First-principles data

## (111)-oriented bixbyite In2O3 with a bare surface, surface In atom (bonded to 5 O, and to S of the adsorbate; 0.8 Å below the adsorbate-free surface's top heavy atom; one of 2 alike) beside reacted H2S (split into SH (on In) and H (on O)), adsorption density 0.56 nm⁻²
HSE06 ΔSCF on r2SCAN+rVV10 geometries results
remark: its lab check passed, but had no case like this; its calibration, in a metal, may not carry over; other products may be lower
In 3d5/2 core ionization energy (relative to the vacuum level of the surface with no adsorbate, calibrated using one experimental peak): 449.49 eV